Simulation summary

Compound & System & Method & Remark & Most-stable-site segregation energy, bulk NiAl same-site reference, negative when bound [eV] \\
\hline
Si substituting for Al at the Σ3 (112)[1-10] symmetric tilt grain boundary in CsCl-type NiAl & 1.24 solute atoms per nm² & GGA-PBEsol & not checked against measurements & -0.09 \\